{"compound": "one Cd atom on free-standing monolayer 1T-HfS2 with one S vacancy in the upper face", "method": "HSE06+rVV10 on r²SCAN+rVV10 geometries", "remark": "not checked against measurements", "through-layer migration barrier for an atom landing on the upper face, relative to its landing site [eV]": 3.70, "crossing barrier from the lower face to the upper face, with the landed adatom as initial state [eV]": 2.65}
{"compound": "one Cs atom on free-standing monolayer 1T-HfS2 with two S vacancies, one in each face and as close as they can be", "method": "HSE06+rVV10 on r²SCAN+rVV10 geometries", "remark": "not checked against measurements", "permeation barrier across the sheet, referenced to the landing site [eV]": 3.73}